{"compound": "MnCu3Fe6Al6", "space_group": "#5", "method": "PBEsol", "Mn–neighbour distance averaged over the 14 closest atoms [angstrom]": 2.627, "Cu–neighbour distance averaged over the 14 closest atoms [angstrom]": 2.633}